First-principles data

α-cristobalite SiO₂(101) slab bearing 4.9 single silanols (≡Si-OH) per square nanometer of surface, band of the O-H stretch of hydrogen-bonded OH bonded to Si (one mode per cell) at the reacting site after the step O-HfCl3* + iPrOH → O-HfCl2(OiPr)* + HCl (earlier: HfCl4 binds at O-H and loses Cl as HCl), A_cell = 1.6 nm² by r2SCAN+rVV10 (remark: such values missed their lab check in r2SCAN+rVV10; the product may have lower forms; rough for a hydrogen-bonded group) → anharmonic frequency (Morse estimate) 3337 cm^-1
β-Si3N4(0001) with 6.0 OH and 6.0 NH per nm², band of the N-H stretch of weakly hydrogen-bonded NH bonded to two Si (one mode per cell) at the reacting site after the step O-H* + SiMe3(NMe2) → O-SiMe3* + HNMe2, 1.5 nm² cell by r2SCAN+rVV10 (remark: such values missed their lab check in r2SCAN+rVV10; the product may have lower forms; rough for a hydrogen-bonded group) → anharmonic frequency (Morse estimate) 3374 cm^-1